Q: What does r2SCAN with spin–orbit coupling give for conduction-band electrons in yttrium trinitrate (space group P2<sub>1</sub>/c, #14)?
A: The thermopower at 600 K for a doping level of 1e+18 cm⁻³ is -699 μV/K, the thermopower at 600 K for a doping level of 1e+19 cm⁻³ is -500 μV/K, the thermopower at 600 K for a doping level of 1e+20 cm⁻³ is -303 μV/K and the thermopower at 600 K for a doping level of 1e+21 cm⁻³ is -113 μV/K.

Q: What does HSE06 with spin–orbit coupling give for conduction-band electrons in MoLa<sub>3</sub>N<sub>5</sub> (space group I4/mcm, #140)?
A: The thermopower at 600 K for a doping level of 1e+18 cm⁻³ is -691 μV/K, the thermopower at 600 K for a doping level of 1e+19 cm⁻³ is -493 μV/K, the thermopower at 600 K for a doping level of 1e+20 cm⁻³ is -299 μV/K and the thermopower at 600 K for a doping level of 1e+21 cm⁻³ is -127 μV/K.

Q: What does HSE06 with spin–orbit coupling give for conduction-band electrons in AuSrBaSb (space group F-43m, #216)?
A: The thermopower at 600 K for a doping level of 1e+18 cm⁻³ is -591 μV/K, the thermopower at 600 K for a doping level of 1e+19 cm⁻³ is -395 μV/K, the thermopower at 600 K for a doping level of 1e+20 cm⁻³ is -209 μV/K and the thermopower at 600 K for a doping level of 1e+21 cm⁻³ is -86 μV/K.

Q: What does HSE06 with spin–orbit coupling give for holes in SrCa2SbN (space group P4/mmm)?
A: The thermopower at 600 K for a doping level of 1e+18 cm⁻³ is 475 μV/K, the thermopower at 600 K for a doping level of 1e+19 cm⁻³ is 280 μV/K and the thermopower at 600 K for a doping level of 1e+20 cm⁻³ is 115 μV/K.

Q: What does r2SCAN with spin–orbit coupling give for conduction-band electrons in PrBa<sub>2</sub>SbO<sub>6</sub> (space group R-3, #148)?
A: The thermopower at 600 K for a doping level of 1e+18 cm⁻³ is -612 μV/K, the thermopower at 600 K for a doping level of 1e+19 cm⁻³ is -414 μV/K, the thermopower at 600 K for a doping level of 1e+20 cm⁻³ is -223 μV/K and the thermopower at 600 K for a doping level of 1e+21 cm⁻³ is -75 μV/K.

Q: What does r2SCAN with spin–orbit coupling give for conduction-band electrons in ordered Mg<sub>0.5</sub>Zn<sub>0.5</sub>O (space group I-42d, #122)?
A: The thermopower at 600 K for a doping level of 1e+18 cm⁻³ is -432 μV/K, the thermopower at 600 K for a doping level of 1e+19 cm⁻³ is -240 μV/K and the thermopower at 600 K for a doping level of 1e+20 cm⁻³ is -85 μV/K.

Task: estimate the r2SCAN with spin–orbit coupling result for conduction-band electrons in rubidium hydroxide (space group Cmc2<sub>1</sub>, #36).
Answer: thermopower at 600 K for a doping level of 1e+18 cm⁻³ -470 μV/K, thermopower at 600 K for a doping level of 1e+19 cm⁻³ -275 μV/K and thermopower at 600 K for a doping level of 1e+20 cm⁻³ -107 μV/K

Q: What does r2SCAN with spin–orbit coupling give for holes in beta-CdP2 (space group P43212)?
A: The thermopower at 600 K for a doping level of 1e+18 cm⁻³ is 704 μV/K, the thermopower at 600 K for a doping level of 1e+19 cm⁻³ is 506 μV/K, the thermopower at 600 K for a doping level of 1e+20 cm⁻³ is 310 μV/K and the thermopower at 600 K for a doping level of 1e+21 cm⁻³ is 127 μV/K.

Task: estimate the HSE06 with spin–orbit coupling result for electrons in Sr3SnSe4 (space group P4/mmm).
Answer: thermopower at 600 K for a doping level of 1e+18 cm⁻³ -485 μV/K, thermopower at 600 K for a doping level of 1e+19 cm⁻³ -288 μV/K and thermopower at 600 K for a doping level of 1e+20 cm⁻³ -105 μV/K

Q: What does r2SCAN with spin–orbit coupling give for valence-band holes in YSbF<sub>8</sub> (space group P2<sub>1</sub>/m, #11) (remark: The holes are so heavy that they may hop rather than move in bands, which the calculation assumes)?
A: The thermopower at 600 K for a doping level of 1e+18 cm⁻³ is 823 μV/K, the thermopower at 600 K for a doping level of 1e+19 cm⁻³ is 624 μV/K, the thermopower at 600 K for a doping level of 1e+20 cm⁻³ is 426 μV/K and the thermopower at 600 K for a doping level of 1e+21 cm⁻³ is 224 μV/K.

Task: estimate the HSE06 with spin–orbit coupling result for valence-band holes in YSbS<sub>3</sub> (space group P2<sub>1</sub>/m, #11).
Answer: thermopower at 600 K for a doping level of 1e+18 cm⁻³ 567 μV/K, thermopower at 600 K for a doping level of 1e+19 cm⁻³ 371 μV/K, thermopower at 600 K for a doping level of 1e+20 cm⁻³ 193 μV/K and thermopower at 600 K for a doping level of 1e+21 cm⁻³ 64 μV/K

Q: What does r2SCAN with spin–orbit coupling give for conduction-band electrons in Li<sub>4</sub>P<sub>4</sub>O<sub>8</sub>N<sub>4</sub>H<sub>4</sub>·4H<sub>2</sub>O (space group P-1, #2)?
A: The thermopower at 600 K for a doping level of 1e+18 cm⁻³ is -516 μV/K, the thermopower at 600 K for a doping level of 1e+19 cm⁻³ is -319 μV/K and the thermopower at 600 K for a doping level of 1e+20 cm⁻³ is -141 μV/K.

Task: estimate the HSE06 with spin–orbit coupling result for conduction-band electrons in GaSr<sub>6</sub>N<sub>5</sub> (space group P6<sub>3</sub>/mcm, #193).
Answer: thermopower at 600 K for a doping level of 1e+18 cm⁻³ -448 μV/K, thermopower at 600 K for a doping level of 1e+19 cm⁻³ -254 μV/K and thermopower at 600 K for a doping level of 1e+20 cm⁻³ -99 μV/K

Task: estimate the HSE06 with spin–orbit coupling result for valence-band holes in ZnP (space group Pbca, #61).
Answer: thermopower at 600 K for a doping level of 1e+18 cm⁻³ 544 μV/K, thermopower at 600 K for a doping level of 1e+19 cm⁻³ 346 μV/K, thermopower at 600 K for a doping level of 1e+20 cm⁻³ 160 μV/K and thermopower at 600 K for a doping level of 1e+21 cm⁻³ 45 μV/K

Q: What does HSE06 with spin–orbit coupling give for valence-band holes in SnY<sub>2</sub>Te<sub>4</sub> (space group C2/m, #12)?
A: The thermopower at 600 K for a doping level of 1e+18 cm⁻³ is 523 μV/K, the thermopower at 600 K for a doping level of 1e+19 cm⁻³ is 330 μV/K, the thermopower at 600 K for a doping level of 1e+20 cm⁻³ is 157 μV/K and the thermopower at 600 K for a doping level of 1e+21 cm⁻³ is 51 μV/K.

Q: What does HSE06 with spin–orbit coupling give for holes in Ba2ZrSnO6 (space group Fm-3m)?
A: The thermopower at 600 K for a doping level of 1e+18 cm⁻³ is 806 μV/K, the thermopower at 600 K for a doping level of 1e+19 cm⁻³ is 608 μV/K, the thermopower at 600 K for a doping level of 1e+20 cm⁻³ is 410 μV/K and the thermopower at 600 K for a doping level of 1e+21 cm⁻³ is 213 μV/K.

Task: estimate the r2SCAN with spin–orbit coupling result for conduction-band electrons in InMg<sub>2</sub>SbN<sub>4</sub> (space group Pmn2<sub>1</sub>, #31).
Answer: thermopower at 600 K for a doping level of 1e+18 cm⁻³ -362 μV/K, thermopower at 600 K for a doping level of 1e+19 cm⁻³ -178 μV/K and thermopower at 600 K for a doping level of 1e+20 cm⁻³ -57 μV/K

Task: estimate the r2SCAN with spin–orbit coupling result for holes in Zn2BeO3 (space group Imm2).
Answer: thermopower at 600 K for a doping level of 1e+18 cm⁻³ 700 μV/K, thermopower at 600 K for a doping level of 1e+19 cm⁻³ 502 μV/K, thermopower at 600 K for a doping level of 1e+20 cm⁻³ 307 μV/K and thermopower at 600 K for a doping level of 1e+21 cm⁻³ 136 μV/K

Task: estimate the r2SCAN with spin–orbit coupling result for holes in Ba8PtSi2O14 (space group C2/m) (remark: The holes are so heavy that they may hop rather than move in bands, which the calculation assumes).
Answer: thermopower at 600 K for a doping level of 1e+18 cm⁻³ 730 μV/K, thermopower at 600 K for a doping level of 1e+19 cm⁻³ 531 μV/K, thermopower at 600 K for a doping level of 1e+20 cm⁻³ 331 μV/K and thermopower at 600 K for a doping level of 1e+21 cm⁻³ 116 μV/K

Q: What does r2SCAN with spin–orbit coupling give for electrons in Sr3P6O6N8 (space group P-3)?
A: The thermopower at 600 K for a doping level of 1e+18 cm⁻³ is -564 μV/K, the thermopower at 600 K for a doping level of 1e+19 cm⁻³ is -368 μV/K, the thermopower at 600 K for a doping level of 1e+20 cm⁻³ is -193 μV/K and the thermopower at 600 K for a doping level of 1e+21 cm⁻³ is -92 μV/K.

Q: What does r2SCAN with spin–orbit coupling give for conduction-band electrons in In<sub>4</sub>CuSbS<sub>8</sub> (space group R3m, #160) (remark: The undoped crystal's own electrons and holes change the coefficient by 10 μV/K or more up to 10¹⁹ per cm³ at 300 K, up to 10¹⁹ at 600 K and up to 10²⁰ at 900 K, and the second set's often at heavier doping and lower temperature too. Those values hang on the gap, and on giving electrons and holes the same relaxation time. r2SCAN usually makes a gap too narrow. HSE06 gives these bands a gap of 0.36 eV)?
A: The thermopower at 600 K for a doping level of 1e+18 cm⁻³ is -42 μV/K, the thermopower at 600 K for a doping level of 1e+19 cm⁻³ is -54 μV/K and the thermopower at 600 K for a doping level of 1e+20 cm⁻³ is -62 μV/K.

Task: estimate the r2SCAN with spin–orbit coupling result for conduction-band electrons in Ag<sub>2</sub>IF·H<sub>2</sub>O (space group P2<sub>1</sub>, #4).
Answer: thermopower at 600 K for a doping level of 1e+18 cm⁻³ -423 μV/K, thermopower at 600 K for a doping level of 1e+19 cm⁻³ -231 μV/K and thermopower at 600 K for a doping level of 1e+20 cm⁻³ -82 μV/K

Q: What does r2SCAN with spin–orbit coupling give for valence-band holes in glaserite-type V<sub>2</sub>HoK<sub>3</sub>O<sub>8</sub>?
A: The thermopower at 600 K for a doping level of 1e+18 cm⁻³ is 821 μV/K, the thermopower at 600 K for a doping level of 1e+19 cm⁻³ is 623 μV/K, the thermopower at 600 K for a doping level of 1e+20 cm⁻³ is 425 μV/K and the thermopower at 600 K for a doping level of 1e+21 cm⁻³ is 227 μV/K.

Task: estimate the HSE06 with spin–orbit coupling result for valence-band holes in Sn<sub>2</sub>Ru<sub>3</sub>Ta<sub>2</sub> (space group R3m, #160).
Answer: thermopower at 600 K for a doping level of 1e+18 cm⁻³ 626 μV/K, thermopower at 600 K for a doping level of 1e+19 cm⁻³ 431 μV/K, thermopower at 600 K for a doping level of 1e+20 cm⁻³ 250 μV/K and thermopower at 600 K for a doping level of 1e+21 cm⁻³ 88 μV/K